HISS run on CdAlSbS (space group R3m), (112̄0) facet, film thickness 8.5 Å (remark: doubtful: it includes the strain energy of another functional's geometry) finished: surface energy = 0.49 J/m²
PBEsol run on YSeF (space group P6₃/mmc), (112̄0) facet, film thickness 3.9 Å finished: surface energy = 0.37 J/m²
PET-OMAD-S (machine-learned potential) run on CaAgBi (space group P6₃mc), (101̄0) facet, film thickness 4.2 Å finished: surface energy = 0.78 J/m²
HSE06 run on Ba₅Ga₂Bi₅ (space group C2/m), (110) facet, film thickness 4.5 Å (remark: doubtful: it includes the strain energy of another functional's geometry) finished: surface energy = 0.50 J/m²
SG4 run on UMoC₂ (space group Pnma), (001) facet, film thickness 11.0 Å (remark: doubtful: it includes the strain energy of another functional's geometry) finished: surface energy = 3.36 J/m²
PBEsol run on Mn₂Fe₂Co (space group R3̄m), (101̄1) facet, film thickness 8.4 Å (remark: doubtful) finished: surface energy = 3.23 J/m²
PBEsol run on SrCaNI (space group R3̄m), (112̄0) facet, film thickness 9.6 Å finished: surface energy = 0.60 J/m²
r²SCAN+rVV10+SOC run on InSn₂ (space group I4/mmm), (001) facet, film thickness 7.4 Å finished: surface energy = 0.53 J/m²